Relaxed structures from a DFT study of the reaction Mg(C5H5)2(g) + H* → MgC5H5* + C5H6(g) (exchange with a surface group; the molecule's C atom bonds to the surface group's H atom, and the rest of the molecule stays on the surface) at a surface P atom on H-covered GaP(001)-2×2

They can include metastable forms and reference structures, such as a clean host or a free molecule. Learned potentials proposed many of the starting structures, and made any amorphous part.

A slab (C10Ga24H26MgP32), relaxed in r2SCAN+rVV10 with the first 28 atoms held:
93
Lattice="10.8736 0 0 0 10.8736 0 0 0 27.5" pbc="T T F"
H 0.59 0.59 6
H 6.027 0.59 6
H 2.128 2.128 6
H 7.565 2.128 6
H 4.846 4.846 6
H 10.283 4.846 6
H 0.59 6.027 6
H 6.027 6.027 6
H 2.128 7.565 6
H 7.565 7.565 6
H 4.846 10.283 6
H 10.283 10.283 6
P 1.359 1.359 6.929
P 6.796 1.359 6.929
P 4.078 4.078 6.929
P 9.514 4.078 6.929
P 1.359 6.796 6.929
P 6.796 6.796 6.929
P 4.078 9.514 6.929
P 9.514 9.514 6.929
Ga 2.718 0 8.288
Ga 8.155 0 8.288
Ga 0 2.718 8.288
Ga 5.437 2.718 8.288
Ga 2.718 5.437 8.288
Ga 8.155 5.437 8.288
Ga 0 8.155 8.288
Ga 5.437 8.155 8.288
P 4.111 1.348 9.648
P 9.468 1.43 9.65
P 6.866 4.031 9.638
P 1.355 4.112 9.642
P 9.553 6.79 9.648
P 1.432 9.466 9.646
P 6.789 9.544 9.641
P 4.024 6.874 9.655
Ga 5.466 5.463 10.838
Ga 0.032 0.024 10.85
Ga 2.766 2.77 10.898
Ga 8.215 8.219 10.898
Ga 5.459 0.007 11.116
Ga 0.051 5.473 11.117
Ga 8.206 2.784 11.156
Ga 2.767 8.223 11.181
P 1.396 1.386 12.149
P 6.838 6.825 12.132
P 4.132 4.119 12.166
P 9.57 9.561 12.183
P 6.823 1.38 12.54
P 9.58 4.137 12.57
P 1.394 6.845 12.6
P 4.117 9.567 12.628
Ga 0.096 2.554 13.703
Ga 5.269 2.781 13.702
Ga 2.963 5.391 13.724
Ga 8.165 5.697 13.696
Ga 5.576 7.983 13.717
Ga 8.392 10.871 13.711
Ga 2.65 0.254 13.779
Ga 10.712 8.296 13.786
P 2.027 3.481 14.847
P 6.3 4.657 14.788
H 2.863 8.087 14.835
P 7.475 8.928 14.849
P 0.697 10.26 14.922
P 9.997 0.962 15.133
P 4.729 6.229 15.091
P 3.607 1.925 15.158
P 9.029 7.346 15.159
C 2.754 8.224 15.901
H 6.628 4.344 16.126
H 1.693 3.823 16.178
H 7.116 9.245 16.181
H 4.219 9.852 16.344
H 0.968 10.004 16.281
H 1.142 6.768 16.426
C 1.838 7.537 16.734
C 3.46 9.164 16.691
Mg 4.06 6.97 17.581
H 6.989 5.988 17.781
H 5.085 4.063 17.858
C 1.955 8.078 18.034
C 2.955 9.081 18.007
C 5.091 4.988 18.419
C 6.087 5.995 18.378
H 3.283 9.671 18.85
H 1.388 7.772 18.9
C 4.099 5.391 19.345
C 5.708 7.019 19.281
H 6.271 7.917 19.491
H 3.217 4.828 19.615
C 4.484 6.642 19.883
H 3.938 7.212 20.62

A slab (C10Ga24H26MgP32), relaxed in r2SCAN+rVV10 with the first 28 atoms held:
93
Lattice="10.8736 0 0 0 10.8736 0 0 0 27.5" pbc="T T F"
H 0.59 0.59 6
H 6.027 0.59 6
H 2.128 2.128 6
H 7.565 2.128 6
H 4.846 4.846 6
H 10.283 4.846 6
H 0.59 6.027 6
H 6.027 6.027 6
H 2.128 7.565 6
H 7.565 7.565 6
H 4.846 10.283 6
H 10.283 10.283 6
P 1.359 1.359 6.929
P 6.796 1.359 6.929
P 4.078 4.078 6.929
P 9.514 4.078 6.929
P 1.359 6.796 6.929
P 6.796 6.796 6.929
P 4.078 9.514 6.929
P 9.514 9.514 6.929
Ga 2.718 0 8.288
Ga 8.155 0 8.288
Ga 0 2.718 8.288
Ga 5.437 2.718 8.288
Ga 2.718 5.437 8.288
Ga 8.155 5.437 8.288
Ga 0 8.155 8.288
Ga 5.437 8.155 8.288
P 4.11 1.348 9.648
P 9.468 1.431 9.65
P 6.866 4.031 9.639
P 1.355 4.112 9.642
P 9.552 6.79 9.649
P 1.432 9.466 9.646
P 6.788 9.544 9.641
P 4.024 6.874 9.655
Ga 0.031 0.024 10.85
Ga 5.465 5.462 10.838
Ga 2.766 2.77 10.899
Ga 8.214 8.219 10.898
Ga 5.459 0.008 11.116
Ga 0.051 5.473 11.118
Ga 8.206 2.785 11.157
Ga 2.766 8.222 11.181
P 1.395 1.386 12.15
P 6.835 6.826 12.133
P 4.132 4.117 12.167
P 9.57 9.561 12.182
P 6.823 1.381 12.54
P 9.58 4.138 12.571
P 1.393 6.844 12.601
P 4.115 9.567 12.627
Ga 8.393 -0.001 13.708
Ga 0.097 2.556 13.705
Ga 5.27 2.779 13.703
Ga 2.964 5.39 13.725
Ga 8.162 5.698 13.696
Ga 5.574 7.986 13.718
Ga 2.649 0.253 13.778
Ga 10.71 8.296 13.786
P 6.3 4.657 14.79
H 2.869 8.098 14.836
P 7.472 8.932 14.845
P 2.031 3.479 14.851
P 0.695 10.259 14.921
P 9.997 0.963 15.133
P 4.729 6.23 15.092
P 3.608 1.92 15.158
P 9.024 7.35 15.158
C 2.71 8.183 15.901
H 6.629 4.347 16.128
H 1.701 3.822 16.184
H 7.115 9.252 16.176
H 1.056 6.725 16.276
H 0.966 10.003 16.28
H 4.17 9.765 16.495
C 1.745 7.469 16.653
C 3.388 9.071 16.77
Mg 3.899 6.808 17.576
H 4.849 3.855 17.662
H 6.768 5.74 17.978
C 1.804 7.942 17.983
C 2.819 8.928 18.056
C 4.805 4.72 18.31
C 5.809 5.705 18.476
H 1.193 7.6 18.804
H 3.113 9.469 18.943
C 3.725 5.049 19.165
H 2.814 4.48 19.283
C 5.348 6.642 19.434
H 5.895 7.502 19.794
C 4.064 6.232 19.865
H 3.449 6.736 20.595

A slab (C10Ga24H26MgP32), relaxed in r2SCAN+rVV10 with the first 28 atoms held:
93
Lattice="10.8736 0 0 0 10.8736 0 0 0 27.5" pbc="T T F"
H 0.59 0.59 6
H 6.027 0.59 6
H 2.128 2.128 6
H 7.565 2.128 6
H 4.846 4.846 6
H 10.283 4.846 6
H 0.59 6.027 6
H 6.027 6.027 6
H 2.128 7.565 6
H 7.565 7.565 6
H 4.846 10.283 6
H 10.283 10.283 6
P 1.359 1.359 6.929
P 6.796 1.359 6.929
P 4.078 4.078 6.929
P 9.514 4.078 6.929
P 1.359 6.796 6.929
P 6.796 6.796 6.929
P 4.078 9.514 6.929
P 9.514 9.514 6.929
Ga 2.718 0 8.288
Ga 8.155 0 8.288
Ga 0 2.718 8.288
Ga 5.437 2.718 8.288
Ga 2.718 5.437 8.288
Ga 8.155 5.437 8.288
Ga 0 8.155 8.288
Ga 5.437 8.155 8.288
P 4.11 1.349 9.649
P 9.468 1.43 9.649
P 6.866 4.031 9.638
P 1.354 4.114 9.64
P 1.433 9.464 9.647
P 6.789 9.543 9.64
P 9.554 6.789 9.65
P 4.024 6.875 9.654
Ga 0.031 0.021 10.849
Ga 5.466 5.463 10.838
Ga 2.764 2.773 10.897
Ga 8.214 8.218 10.899
Ga 5.459 0.004 11.115
Ga 0.054 5.474 11.12
Ga 8.206 2.785 11.154
Ga 2.768 8.222 11.183
P 1.396 1.385 12.145
P 6.838 6.822 12.135
P 4.125 4.127 12.166
P 9.571 9.558 12.182
P 6.824 1.378 12.535
P 9.582 4.136 12.569
P 1.398 6.845 12.607
P 4.12 9.562 12.63
Ga 0.096 2.551 13.7
Ga 5.266 2.778 13.686
Ga 2.969 5.395 13.742
Ga 8.17 5.696 13.696
Ga 5.58 7.975 13.728
Ga 8.392 10.871 13.707
Ga 2.648 0.252 13.774
Ga 10.713 8.295 13.787
P 2.026 3.479 14.845
P 6.304 4.643 14.775
H 2.942 8.112 14.825
P 7.477 8.929 14.849
P 0.697 10.258 14.917
P 9.997 0.96 15.131
P 3.607 1.925 15.149
P 4.743 6.219 15.124
P 9.03 7.347 15.163
C 2.798 8.264 15.883
H 6.639 4.285 16.098
H 1.688 3.811 16.178
H 7.117 9.25 16.179
H 0.964 10.001 16.277
H 4.149 9.991 16.329
H 1.257 6.732 16.398
C 1.892 7.552 16.706
C 3.423 9.265 16.669
Mg 4.173 7.181 17.615
H 6.516 5.135 17.863
C 1.931 8.135 17.99
C 2.868 9.195 17.966
H 7.154 7.676 18.392
C 5.938 5.812 18.47
C 6.278 7.156 18.755
H 1.351 7.822 18.846
H 3.128 9.828 18.801
H 4.25 4.537 19.177
C 4.747 5.497 19.168
C 5.308 7.666 19.653
C 4.365 6.646 19.908
H 5.293 8.662 20.069
H 3.503 6.726 20.553

A slab (C5Ga24H20MgP32), relaxed in r2SCAN+rVV10 with the first 28 atoms held:
82
Lattice="10.8736 0 0 0 10.8736 0 0 0 27.5" pbc="T T F"
H 0.59 0.59 6
H 6.027 0.59 6
H 2.128 2.128 6
H 7.565 2.128 6
H 4.846 4.846 6
H 10.283 4.846 6
H 0.59 6.027 6
H 6.027 6.027 6
H 2.128 7.565 6
H 7.565 7.565 6
H 4.846 10.283 6
H 10.283 10.283 6
P 1.359 1.359 6.929
P 6.796 1.359 6.929
P 4.078 4.078 6.929
P 9.514 4.078 6.929
P 1.359 6.796 6.929
P 6.796 6.796 6.929
P 4.078 9.514 6.929
P 9.514 9.514 6.929
Ga 2.718 0 8.288
Ga 8.155 0 8.288
Ga 0 2.718 8.288
Ga 5.437 2.718 8.288
Ga 2.718 5.437 8.288
Ga 8.155 5.437 8.288
Ga 0 8.155 8.288
Ga 5.437 8.155 8.288
P 9.465 1.433 9.65
P 6.867 4.03 9.643
P 1.353 4.111 9.643
P 4.027 6.87 9.65
P 1.431 9.466 9.641
P 6.789 9.548 9.642
P 4.113 1.352 9.651
P 9.55 6.787 9.65
Ga 0.031 0.024 10.839
Ga 5.465 5.463 10.844
Ga 2.772 2.779 10.902
Ga 8.208 8.214 10.899
Ga 5.477 0.028 11.12
Ga 0.031 5.454 11.121
Ga 8.206 2.784 11.168
Ga 2.769 8.22 11.164
P 1.393 1.389 12.138
P 6.838 6.819 12.136
P 4.139 4.12 12.176
P 9.568 9.563 12.173
P 6.833 1.397 12.574
P 9.563 4.127 12.602
P 1.389 6.835 12.569
P 4.125 9.57 12.596
Ga 2.691 0.265 13.726
Ga 0.1 2.533 13.715
Ga 2.932 5.391 13.705
Ga 8.085 5.653 13.738
Ga 5.575 8.011 13.691
Ga 10.699 8.252 13.735
Ga 8.412 10.867 13.722
Ga 5.31 2.855 13.75
P 2.028 3.471 14.839
P 7.48 8.928 14.836
P 0.769 10.186 14.849
P 6.301 4.657 14.976
P 4.681 6.28 15.042
P 3.611 1.921 15.14
P 9.026 7.339 15.14
P 10.072 0.887 15.157
H 1.686 3.814 16.168
H 7.118 9.253 16.165
H 1.107 9.866 16.185
Mg 5.708 5.466 17.272
H 7.104 7.515 19.012
C 6.499 6.625 19.102
H 8.023 4.995 19.158
C 6.986 5.293 19.187
C 5.084 6.581 19.193
H 4.42 7.432 19.169
C 5.873 4.428 19.324
C 4.695 5.224 19.325
H 5.912 3.353 19.424
H 3.684 4.86 19.438

A slab (C5Ga24H20MgP32), relaxed in r2SCAN+rVV10 with the first 28 atoms held:
82
Lattice="10.8736 0 0 0 10.8736 0 0 0 27.5" pbc="T T F"
H 0.59 0.59 6
H 6.027 0.59 6
H 2.128 2.128 6
H 7.565 2.128 6
H 4.846 4.846 6
H 10.283 4.846 6
H 0.59 6.027 6
H 6.027 6.027 6
H 2.128 7.565 6
H 7.565 7.565 6
H 4.846 10.283 6
H 10.283 10.283 6
P 1.359 1.359 6.929
P 6.796 1.359 6.929
P 4.078 4.078 6.929
P 9.514 4.078 6.929
P 1.359 6.796 6.929
P 6.796 6.796 6.929
P 4.078 9.514 6.929
P 9.514 9.514 6.929
Ga 2.718 0 8.288
Ga 8.155 0 8.288
Ga 0 2.718 8.288
Ga 5.437 2.718 8.288
Ga 2.718 5.437 8.288
Ga 8.155 5.437 8.288
Ga 0 8.155 8.288
Ga 5.437 8.155 8.288
P 9.468 1.424 9.65
P 6.868 4.026 9.64
P 1.364 4.106 9.648
P 4.015 6.872 9.642
P 1.429 9.466 9.642
P 6.786 9.562 9.639
P 4.112 1.354 9.657
P 9.555 6.784 9.651
Ga 0.035 0.021 10.85
Ga 5.445 5.452 10.823
Ga 2.786 2.784 10.925
Ga 8.211 8.225 10.879
Ga 5.474 0.033 11.133
Ga 0.045 5.452 11.122
Ga 8.207 2.77 11.16
Ga 2.765 8.223 11.167
P 1.388 1.395 12.148
P 6.78 6.868 12.074
P 4.162 4.119 12.205
P 9.574 9.545 12.185
P 6.838 1.403 12.591
P 9.565 4.116 12.58
P 1.416 6.813 12.584
P 4.118 9.571 12.597
Ga 7.991 5.618 13.579
Ga 2.702 0.276 13.725
Ga 0.11 2.542 13.737
Ga 5.502 7.955 13.708
Ga 10.751 8.25 13.734
Ga 8.414 10.858 13.721
Ga 5.34 2.876 13.805
Ga 3.012 5.421 13.758
P 7.428 8.921 14.808
P 2.041 3.488 14.851
P 0.779 10.186 14.864
P 6.306 4.731 15.022
P 8.961 7.311 15.019
P 10.071 0.873 15.162
P 3.614 1.921 15.154
P 4.684 6.314 15.183
H 1.697 3.808 16.186
H 7.125 9.218 16.158
H 1.115 9.864 16.199
Mg 8.085 5.436 16.74
H 10.076 3.147 17.173
C 9.547 3.91 17.727
H 0.092 5.637 17.72
C 10.019 5.215 18.027
H 7.654 2.872 18.289
C 8.274 3.756 18.334
C 9.035 5.869 18.806
C 7.953 4.965 18.995
H 9.105 6.87 19.208
H 7.057 5.159 19.567

A slab (C5Ga24H20MgP32), relaxed in r2SCAN+rVV10 with the first 28 atoms held:
82
Lattice="10.8736 0 0 0 10.8736 0 0 0 27.5" pbc="T T F"
H 0.59 0.59 6
H 6.027 0.59 6
H 2.128 2.128 6
H 7.565 2.128 6
H 4.846 4.846 6
H 10.283 4.846 6
H 0.59 6.027 6
H 6.027 6.027 6
H 2.128 7.565 6
H 7.565 7.565 6
H 4.846 10.283 6
H 10.283 10.283 6
P 1.359 1.359 6.929
P 6.796 1.359 6.929
P 4.078 4.078 6.929
P 9.514 4.078 6.929
P 1.359 6.796 6.929
P 6.796 6.796 6.929
P 4.078 9.514 6.929
P 9.514 9.514 6.929
Ga 2.718 0 8.288
Ga 8.155 0 8.288
Ga 0 2.718 8.288
Ga 5.437 2.718 8.288
Ga 2.718 5.437 8.288
Ga 8.155 5.437 8.288
Ga 0 8.155 8.288
Ga 5.437 8.155 8.288
P 9.475 1.43 9.65
P 6.871 4.029 9.64
P 1.339 4.113 9.639
P 4.025 6.882 9.643
P 1.432 9.468 9.642
P 6.795 9.536 9.648
P 4.116 1.345 9.651
P 9.547 6.788 9.657
Ga 0.035 0.02 10.849
Ga 5.476 5.483 10.824
Ga 2.76 2.774 10.88
Ga 8.201 8.198 10.926
Ga 5.48 0.013 11.122
Ga 0.027 5.457 11.133
Ga 8.221 2.783 11.159
Ga 2.768 8.226 11.168
P 4.087 4.176 12.111
P 1.412 1.381 12.151
P 6.838 6.794 12.173
P 9.562 9.569 12.181
P 6.845 1.395 12.55
P 9.558 4.121 12.619
P 1.39 6.843 12.568
P 4.148 9.545 12.614
Ga 5.349 2.953 13.588
Ga 2.697 0.215 13.728
Ga 0.111 2.533 13.713
Ga 2.991 5.467 13.717
Ga 10.691 8.243 13.731
Ga 8.406 10.858 13.743
Ga 8.071 5.625 13.801
Ga 5.548 7.934 13.753
P 2.035 3.528 14.807
P 7.471 8.915 14.852
P 0.772 10.177 14.863
P 3.643 1.993 15.021
P 6.229 4.651 15.027
P 10.089 0.889 15.16
P 4.647 6.276 15.184
P 9.034 7.34 15.154
H 1.72 3.813 16.157
H 7.14 9.247 16.188
H 1.108 9.857 16.199
Mg 5.514 2.876 16.746
H 7.924 1.06 17.248
H 5.489 10.825 17.611
C 7.09 1.503 17.775
C 5.812 0.915 17.976
C 7.101 2.758 18.434
H 7.93 3.449 18.467
C 5.033 1.809 18.749
C 5.83 2.953 19.031
H 4.018 1.644 19.078
H 5.53 3.804 19.624

A slab (C5Ga24H20MgP32), relaxed in r2SCAN+rVV10 with the first 28 atoms held:
82
Lattice="10.8736 0 0 0 10.8736 0 0 0 27.5" pbc="T T F"
H 0.59 0.59 6
H 6.027 0.59 6
H 2.128 2.128 6
H 7.565 2.128 6
H 4.846 4.846 6
H 10.283 4.846 6
H 0.59 6.027 6
H 6.027 6.027 6
H 2.128 7.565 6
H 7.565 7.565 6
H 4.846 10.283 6
H 10.283 10.283 6
P 1.359 1.359 6.929
P 6.796 1.359 6.929
P 4.078 4.078 6.929
P 9.514 4.078 6.929
P 1.359 6.796 6.929
P 6.796 6.796 6.929
P 4.078 9.514 6.929
P 9.514 9.514 6.929
Ga 2.718 0 8.288
Ga 8.155 0 8.288
Ga 0 2.718 8.288
Ga 5.437 2.718 8.288
Ga 2.718 5.437 8.288
Ga 8.155 5.437 8.288
Ga 0 8.155 8.288
Ga 5.437 8.155 8.288
P 4.113 1.35 9.65
P 9.465 1.434 9.65
P 6.867 4.031 9.643
P 1.351 4.111 9.642
P 4.028 6.871 9.65
P 1.432 9.466 9.641
P 6.789 9.547 9.643
P 9.549 6.788 9.651
Ga 0.031 0.024 10.839
Ga 5.466 5.463 10.844
Ga 2.771 2.777 10.898
Ga 8.206 8.212 10.903
Ga 5.478 0.027 11.121
Ga 0.03 5.455 11.12
Ga 8.206 2.784 11.168
Ga 2.77 8.221 11.164
P 1.394 1.388 12.138
P 6.836 6.816 12.145
P 4.136 4.119 12.169
P 9.568 9.564 12.172
P 6.833 1.398 12.573
P 9.563 4.127 12.603
P 1.389 6.837 12.566
P 4.125 9.571 12.599
Ga 2.694 0.269 13.729
Ga 0.102 2.535 13.713
Ga 5.314 2.864 13.743
Ga 2.937 5.395 13.696
Ga 8.093 5.657 13.747
Ga 5.578 8.015 13.699
Ga 10.702 8.256 13.733
Ga 8.414 10.869 13.722
P 2.029 3.478 14.834
P 7.486 8.93 14.84
P 0.771 10.189 14.85
P 6.301 4.658 14.978
P 4.678 6.279 15.042
P 3.615 1.93 15.139
P 9.035 7.344 15.142
P 10.074 0.889 15.156
H 1.685 3.825 16.162
H 7.127 9.257 16.168
H 1.105 9.867 16.186
Mg 5.411 5.175 17.263
H 3.121 3.852 18.74
C 4.054 4.358 18.94
H 5.528 2.682 18.953
C 5.326 3.737 19.062
H 3.44 6.493 19.143
C 4.222 5.748 19.16
C 6.279 4.743 19.352
C 5.598 5.99 19.408
H 7.335 4.59 19.516
H 6.044 6.947 19.635

A slab (C5Ga24H20MgP32), relaxed in r2SCAN+rVV10 with the first 28 atoms held:
82
Lattice="10.8736 0 0 0 10.8736 0 0 0 27.5" pbc="T T F"
H 0.59 0.59 6
H 6.027 0.59 6
H 2.128 2.128 6
H 7.565 2.128 6
H 4.846 4.846 6
H 10.283 4.846 6
H 0.59 6.027 6
H 6.027 6.027 6
H 2.128 7.565 6
H 7.565 7.565 6
H 4.846 10.283 6
H 10.283 10.283 6
P 1.359 1.359 6.929
P 6.796 1.359 6.929
P 4.078 4.078 6.929
P 9.514 4.078 6.929
P 1.359 6.796 6.929
P 6.796 6.796 6.929
P 4.078 9.514 6.929
P 9.514 9.514 6.929
Ga 2.718 0 8.288
Ga 8.155 0 8.288
Ga 0 2.718 8.288
Ga 5.437 2.718 8.288
Ga 2.718 5.437 8.288
Ga 8.155 5.437 8.288
Ga 0 8.155 8.288
Ga 5.437 8.155 8.288
P 6.871 4.029 9.64
P 1.339 4.114 9.639
P 4.025 6.882 9.643
P 1.432 9.468 9.642
P 6.795 9.536 9.648
P 4.116 1.346 9.651
P 9.475 1.43 9.65
P 9.547 6.788 9.656
Ga 5.476 5.482 10.823
Ga 0.035 0.02 10.851
Ga 2.76 2.773 10.879
Ga 8.201 8.199 10.925
Ga 5.48 0.014 11.122
Ga 0.027 5.458 11.133
Ga 8.221 2.783 11.159
Ga 2.768 8.226 11.167
P 4.087 4.175 12.111
P 1.413 1.381 12.153
P 6.839 6.793 12.17
P 9.56 9.57 12.183
P 6.845 1.395 12.55
P 9.559 4.121 12.618
P 1.39 6.844 12.568
P 4.148 9.546 12.613
Ga 5.349 2.954 13.587
Ga 2.699 0.217 13.731
Ga 0.112 2.533 13.714
Ga 2.99 5.467 13.716
Ga 5.548 7.934 13.749
Ga 10.692 8.245 13.731
Ga 8.405 10.86 13.746
Ga 8.072 5.625 13.798
P 2.036 3.528 14.809
P 7.469 8.912 14.85
P 0.772 10.179 14.865
P 3.645 1.994 15.027
P 6.228 4.655 15.023
P 10.088 0.891 15.163
P 4.647 6.279 15.182
P 9.034 7.339 15.153
H 1.721 3.816 16.158
H 7.126 9.233 16.185
H 1.107 9.857 16.201
Mg 5.555 2.861 16.731
H 7.685 0.675 17.009
C 7.023 1.279 17.612
H 5.176 0.033 17.778
C 5.711 0.937 18.031
H 8.282 3.067 18.045
C 7.35 2.539 18.178
C 5.221 1.99 18.842
C 6.239 2.981 18.933
H 4.259 2.021 19.331
H 6.181 3.9 19.499
